Q: What does HSE06 hybrid DFT give for M'-LuTaO4 (P2/c) (ε_biax = -2.4% in the (100) plane)?
A: The theoretical bandgap energy is 5.7 eV.

Q: What does MS-PBEl give for Y2Ir2In (Immm) (-3% biaxial strain in the (100) plane)?
A: The cell volume per atom is 21 Å³ per atom.

Task: estimate the PET-MAD-S 1.6 (machine-learned potential) result for MoZr2N (Immm) (remark: without LO-TO splitting).
Answer: maximum zone-center phonon frequency (no LO-TO splitting) 688 1/cm

Task: estimate the r2SCAN meta-GGA result for Li5In4 (P-3m1).
Answer: mean density of states in a window of roughly ±0.2 eV centred on E_F 0.158 states/eV per atom

Task: estimate the GGA-PBEsol result for EuLa2O4I (P4/mmm).
Answer: Voigt–Reuss–Hill shear modulus 30.60 GPa, VRH Young's modulus 78.16 GPa, elastic stiffness c11 147.2 GPa, elastic stiffness c12 53.20 GPa, elastic stiffness c13 26.54 GPa and elastic stiffness c33 67.84 GPa

Task: estimate the r2SCAN+D3(BJ)-ATM+SOC result for ordered Cs0.25K0.25Rb0.5MgAs (I4mm).
Answer: m_e* 0.17 m_e

Q: What does optB88-vdW give for TiCuAl3 (I4mm) (remark: doubtful: the average over energy may be far from the value at the Fermi level itself, and can even change the other way)?
A: The mean density of states in a window of roughly ±0.2 eV centred on E_F is 0.464 states/eV per atom.

Q: What does BEEF-vdW give for HfZr2Pd (P4/mmm) (remark: doubtful)?
A: The Fermi velocity averaged over the Fermi surface is 3.035 10⁵ m/s.

Q: What does optB88-vdW give for HfSn3O8 (P-4m2) (ε_[001] = -1%, uniaxial)?
A: The energy difference ΔE with respect to the unstrained lattice is 0.436 meV per atom and the applied uniaxial stress (σ > 0 for tension) is -1.072 GPa.

Task: estimate the SOGGA result for double perovskite Sr2AlNbO6 (remark: without LO-TO splitting).
Answer: maximum zone-center phonon frequency (no LO-TO splitting) 842 1/cm

Task: estimate the AM05 result for Y3Sc2InN6 (C2/m) (ε_[010] = +3.6%, uniaxial).
Answer: cell volume per atom 13 Å³ per atom

Task: estimate the HSE06 hybrid DFT result for ordered K0.5Na0.5NbO3 (R3m).
Answer: theoretical bandgap energy 3.7 eV